1. Sc$_{4}$GeTe$_{4}$ in C2/m: r2SCAN+rVV10 solar-weighted absorptance of an optically thick sample 59 %, VLT (10 nm film) 34 %, hyperbolic bandwidth 0.00 eV, average interband ε₂ between 800 and 2500 nm 6.6
2. Ca$_{4}$SiN$_{4}$ in P2$_{1}$/c: r2SCAN meta-GGA V$_{zz}$(Si) 1.47 ×10²¹ V/m², η of the EFG at Si 0.73